Calculated properties

With r2SCAN+rVV10 with HSE06 band edges, we obtain for orthorhombic Al2TiO5(010)/cubic AlAs(110) a VBO (film relative to the substrate) of -3.24 eV and a CBO (film relative to the substrate) of -0.496 eV.

With r2SCAN+rVV10 with HSE06 band edges, we obtain for R-3c FeBO3(0001) on Fm-3m Na2Te(111) a VBO (film relative to the substrate) of -2.68 eV and a CBO (film relative to the substrate) of -1.66 eV.

With r2SCAN+rVV10, we obtain for a film of tetragonal MnGa(001) on orthorhombic NiGe(001) a work of interfacial separation of 3.38 J m-2 and a shortest interfacial contact distance of 2.40 Å.

Calculations on cubic ErSb(100) on tetragonal CuGaTe2(110) with r2SCAN+rVV10 with HSE06 band edges (remark: this method failed a lab check: a barrier's change between two metals on one substrate; 4f levels left out) yield a φBn of 0.841 eV and a φBp of 0.359 eV.